Computed values

Crystal & Space group & Method & Remark & E_mix (ref. Sc₃RuAl₂ and Ti₃RuAl₂, both P4/mmm) [meV/atom] \\
\hline
Al₂RuTiSc₂ & I4mm & vdW-DF-cx & doubtful: it includes the strain energy of another functional's geometry & 5.768 \\